First-principles data

| Crystal | Space group | System | Method | Atomic chlorine adsorption energy minus OH adsorption energy from the r²SCAN meta-GGA [eV] |
|---|---|---|---|---|
| tetragonal Al1 Ti2 Zn1 | P4/mmm, no. 123 | slab: large | DFT (r2SCAN) | -0.53 |